Calculated properties

Task: estimate the B2GP-PLYP-D3(BJ)//ωB97X-D3(BJ) result for the gas-phase dissociative ionization e⁻ + ZrMeCl2 → ZrCl2⁺ + CH3 + 2 e⁻ (remark: not checked against measurements).
Answer: 0 K thermochemical limit for the reaction 10.35 eV

Task: estimate the PBE0-D3(BJ)//ωB97X-D3(BJ) result for the gas-phase dissociative ionization e⁻ + AlMe3(thf) → AlMe3⁺ + THF + 2 e⁻ (thf: tetrahydrofuran) (remark: not checked against measurements).
Answer: 0 K thermochemical limit for the reaction 9.67 eV

Task: estimate the PBE0-D3(BJ)//ωB97X-D3(BJ) result for the gas-phase dipolar dissociation e⁻ + IrH(CO)2 → IrH(CO)⁻ + CO⁺ + e⁻ (remark: not checked against measurements; includes a large, rough spin-orbit shift).
Answer: 0 K thermochemical limit for the reaction 14.23 eV

Task: estimate the ωB97M-V//ωB97X-D3(BJ) result for dissociative electron ionisation of an isolated CBr3I molecule giving neutral CBr3, I⁺ and 2 outgoing electrons.
Answer: 0 K thermochemical limit for the reaction 11.93 eV

Task: estimate the ωB97M-V//ωB97X-D3(BJ) result for the gas-phase dissociative ionization e⁻ + MoCl2Br3 → MoClBr3 + Cl⁺ + 2 e⁻ (remark: not checked against measurements).
Answer: 0 K thermochemical limit for the reaction 14.65 eV

Q: What does CCSD(T)//ωB97X-D3(BJ) give for the gas-phase dissociative electron attachment e⁻ + SnH3(tBu) → SnH2(tBu)⁻ + H (remark: not checked against measurements)?
A: The 0 K thermochemical limit for the reaction is 1.32 eV.

Q: What does CCSD(T)//ωB97X-D3(BJ) give for the gas-phase ion-pair formation e⁻ + AlMe(OiPr) → Al(OiPr)⁺ + CH3⁻ + e⁻ (remark: not checked against measurements)?
A: The 0 K thermochemical limit for the reaction is 9.87 eV.

Task: estimate the ωB97M-V//ωB97X-D3(BJ) result for the gas-phase dissociative electron attachment e⁻ + SnMeCl2 → SnMeCl⁻ + Cl (remark: not checked against measurements).
Answer: 0 K thermochemical limit for the reaction 1.34 eV